Calculated properties

pseudomorphic Pt/V(100), 1 ML by r2SCAN+rVV10 (remark: the slab's magnetism may be an artefact) -> surface work function 4.98 eV, shortest distance between the first layer and substrate V atoms 2.55 angstrom, q_Bader per atom (first layer) -0.84 e, surface-layer spin moment per atom, magnitude, from Hirshfeld analysis 0.00 μ_B, d-band center (ε_d) of the topmost layer relative to E_F -3.03 eV
monoclinic HfO2, Sc_Hf-C_O, charge +2, at a 3-fold site of O, C1 symmetry, local vibrational mode: the highest of 2, mainly a stretch of O-C by RPBE at r2SCAN's lattice (remark: its lab check passed, but had no case like this) -> harmonic vibrational wavenumber 1063 cm⁻¹
a-SiO2 slab with 4.1 surface OH per nm², reaction OH* + aniline → NHPh* + H2O, 10 Pa gas pressure, 1.45 nm² cell by transition-state theory on ωB97M-V//r2SCAN+rVV10 (remark: r2SCAN+rVV10 missed its lab check on sticking probabilities; one patch of a glass that a learned potential made; the slab has a lower form) -> base-10 logarithm of the per-site net rate in s⁻¹ at 150 °C, assuming no competing reactions -10.1, base-10 logarithm of the per-site net rate in s⁻¹ at 250 °C, assuming no competing reactions -8.3, base-10 logarithm of the per-site net rate in s⁻¹ at 350 °C, assuming no competing reactions -7.2, base-10 logarithm of the per-site net rate in s⁻¹ at 450 °C, assuming no competing reactions -6.3
amorphous indium zinc oxide with an atomic In:Zn ratio of 1:5, Zn atom (neighbours O at 1.96, 1.97, 2.06 and 2.31 Å; H at 1.73 Å; nearest metal Zn at 2.67 Å; 1.73 Å from the defect) at interstitial H (charge 0; as H on metal; nearest metals Zn at 1.7 Å, Zn at 1.7 Å, Zn at 2.6 Å, Zn at 2.8 Å and Zn at 2.9 Å) by LAK on r2SCAN geometries (remark: a learned potential made the glass; the isotropic part lacks core polarization; this form is never the stable one in HSE06) -> isotropic HFCC of ⁶⁷Zn -29.2 MHz, principal ⁶⁷Zn hyperfine coupling constant of smallest magnitude -13.8 MHz, ⁶⁷Zn hyperfine coupling A_yy (intermediate-magnitude principal value) -33.1 MHz, largest-magnitude principal value of the ⁶⁷Zn hyperfine tensor -40.7 MHz